DFT-HSE06 gives a (11-20) slab of lithium barium copper phosphide LiBa<sub>2</sub>CuP<sub>2</sub> in P-6m2 (10.7 Å slab) a conduction band minimum below the vacuum level of 2.06 eV.